First-principles data

Calculations on monoclinic Sr2CaLaSe4 (P2/m, #10) with r2SCAN+rVV10 yield a second-order elastic constant C11 of 96.7 GPa, a second-order elastic constant C12 of 28.5 GPa, a second-order elastic constant C13 of 38.3 GPa, a second-order elastic constant C22 of 98.2 GPa, a second-order elastic constant C23 of 40.3 GPa and a second-order elastic constant C33 of 86.9 GPa. Calculations on triclinic C12H12BIN8Pb (P-1, #2) with r2SCAN+rVV10 yield a ΔE_hull of 168 meV atom⁻¹, a cohesive energy of 4.97 eV per atom, a volumetric mass density of 2.45 g/cc and a DFT+SOC formation energy of -0.114 eV per atom. With r2SCAN shifted to the HSE06 gap, we obtain for Ba4AgSb3O12 (Im-3m) an α_dir(589 nm) of 2.1 per μm and an ideal solar conversion efficiency of a 0.5 micron thick PV cell without phonon-assisted absorption of 22.8 %. With r2SCAN + spin-orbit coupling, we obtain for Ag2B4O7 (P-1) a spin splitting ΔE_VB of 0.00 meV, a valence-band linear Rashba/Dresselhaus spin-splitting coefficient of 0.00 eV Å, an energy separation of the spin-split conduction bands of 0.00 meV and a spin-splitting coefficient α for conduction electrons of 0.00 eV Å.